Simulation summary

[DFT-r2SCAN] orthorhombic Ba4SrAu2S4O4 (Immm): mean S NN distance = 2.347 Å
[DFT-r2SCAN] orthorhombic BeHg3Te2S2 (Cmm2): mean S NN distance = 2.092 Å